- NaMgF3(010) [Pnma] on a BaCO3(101) [Pnma] substrate: r2SCAN+rVV10 with HSE06 band edges ΔEv (NaMgF3 relative to BaCO3) -2.50 eV, ΔEc (NaMgF3 relative to BaCO3) 0.842 eV
- MgAl2O4(111) [Fd-3m] on a SrCu2O2(100) [I41/amd] substrate: r2SCAN+rVV10 with HSE06 band edges ΔEv (MgAl2O4 relative to SrCu2O2) -1.55 eV, ΔEc (MgAl2O4 relative to SrCu2O2) 2.63 eV
- BN(0001) [P63/mmc] on a Ge2Sb2Te5(0001) [P-3m1] substrate: r2SCAN+rVV10 with HSE06 band edges ΔEv (BN relative to Ge2Sb2Te5) -1.91 eV, ΔEc (BN relative to Ge2Sb2Te5) 3.27 eV
- GaF3(10-14) [R-3c] on a SrTiO3(110) [Pm-3m] substrate: r2SCAN+rVV10 with HSE06 band edges ΔEv (GaF3 relative to SrTiO3) -3.41 eV, ΔEc (GaF3 relative to SrTiO3) 1.01 eV
- Fm-3m KI(100) on P4/nmm Ba2OTe(001): r2SCAN+rVV10 with HSE06 band edges ΔEv (KI relative to Ba2OTe) -1.41 eV, ΔEc (KI relative to Ba2OTe) 0.882 eV
- CdF2(111) [Fm-3m] on a Cs2SnCl6(111) [Fm-3m] substrate: r2SCAN+rVV10 with HSE06 band edges ΔEv (CdF2 relative to Cs2SnCl6) -1.35 eV, ΔEc (CdF2 relative to Cs2SnCl6) -0.0448 eV
- LiF(100) [Fm-3m] on a Pb2OClF(010) [Cmme] substrate: r2SCAN+rVV10 with HSE06 band edges ΔEv (LiF relative to Pb2OClF) -2.65 eV, ΔEc (LiF relative to Pb2OClF) 5.87 eV
- CaO(100) [Fm-3m] on a Si(111) [Fd-3m] substrate, fit 2: r2SCAN+rVV10 with HSE06 band edges ΔEv (CaO relative to Si) -4.15 eV, ΔEc (CaO relative to Si) 0.0461 eV